Calculated properties

crystal & symmetry & case & functional & remark & result \\
\hline
Ba$_4$Sr$_4$CaCd$_3$Mo$_4$O$_{24}$(113) surface & #2 & against: GaAs & band alignment (HSE06, as a correction to r²SCAN) & about 1.0 eV less on a face of like energy & limiting barrier from GaAs by HSE06 0.85 eV \\
GaCl$_3$(100) surface & #14 & - & band alignment (HSE06, as a correction to r²SCAN+rVV10) & about 0.5 eV less on a face of like energy & limiting barrier from GaAs by HSE06 0.67 eV; barrier for electrons from GaAs by HSE06 at the most stable face 0.67 eV \\